Within HSE06 (VASP, unrelaxed), substitutional Ga on Si site 2 (1 Ge and 3 Si neighbors) in layer 3 of the a-Ti0.33(Si,Ge)0.67/Si0.5Ge0.5 interface (sample 4) is found to have an energy of segregation from the bulk of -0.709 eV and an electron SBH shift of 0.609 eV.
Ga for Si in the film (site 6, with 7 Ti and 2 Si as neighbours) at a contact of amorphous Ti0.50Si0.50 on Si, wide sample 3 was studied in PET-MAD (a learned potential, unrelaxed), where its energy of segregation from the bulk equals -0.104 eV.
substitutional As on Ge site 2 of plane 1, with 2 Ge and 2 Si nearest neighbors, in sample 7 of an amorphous Ti0.50(Si,Ge)0.50 contact to Si0.5Ge0.5 was studied in PET-MAD (a learned potential, unrelaxed), where its energy of segregation from the bulk equals -0.141 eV.
substitutional S on Si site 1 (1 Ti, 1 Ge and 3 Si neighbors) in plane 1 of the amorphous Ti0.50(Si,Ge)0.50/Si0.5Ge0.5 interface (sample 1) was studied in PET-MAD (a learned potential, unrelaxed), where its energy of segregation from the bulk equals -0.75 eV.